Ru (ruthenium metal) [P6_3/mmc], random distribution of Nb on the Ru sublattice, c = 6.2/100 per lattice site
functional: GGA-PBEsol
typical distance from Nb to the nearest Nb: 3.57 Å
typical distance from Nb to the nearest Ru: 2.65 Å
typical distance from Ru to the nearest Ru: 2.61 Å